r2SCAN+D3(BJ) gives Ta substituting for Nb in 3R-NbSe2 (R3m) (14.3% Ta) (remark: doubtful: the cells may differ in a second way, such as a distortion that only some of them made, so their differences needn't come from the stated change) an electronic density of states near the Fermi level (within about 0.4 eV) of 0.655 states/eV per atom.

PBEsol predicts that neutral antisite Al on the Mg sublattice in Mg3Al2Se6 (R3) (33-atom supercell) has a computed max. energy gap near EF of 1.920 eV and a computed gap between the highest occupied and lowest unoccupied levels of 0.000 eV.

PBEsol gives the (010) surface of Fe2Pt3Al (Cmmm) (5.8 Å film) a ⟨dNN⟩ of 2.584 Å, a distance between the top and bottom atomic planes of the slab of 4.114 Å and a shortest nearest-neighbor distance of 2.570 Å.

r2SCAN+D4 predicts that the (11-20) surface of Li2Ba2SbBi (P-6m2) (7.4 Å film) (remark: doubtful: it includes the strain energy of another functional's geometry) has a surface energy of 0.75 J/m².

EV93 predicts that a neutral Cu interstitial in La4Pt3Cu (Pmm2) (32-atom cell) has an electronic density of states near the Fermi level (within about 0.4 eV) of 0.777 states/eV per atom.

PBEsol gives a neutral vacancy on the Se sublattice (next to 2 Cr and 1 Hf) in Cr3GaHfSe8 (R3m) (26-atom supercell, elemental reference states) a formation enthalpy of 2.93 eV.

HSE06 gives a 2D form of ZrSn2Se6 a VBM depth below vacuum of 6.73 eV.

PBEsol predicts that Zr4Cu3AuAlGa3 (R3m) has a longitudinal wave velocity of the polycrystalline aggregate of 5.194 km s⁻¹, a polycrystalline transverse sound velocity of 2.811 km s⁻¹ and an elastic Debye temperature θD of 355.7 K.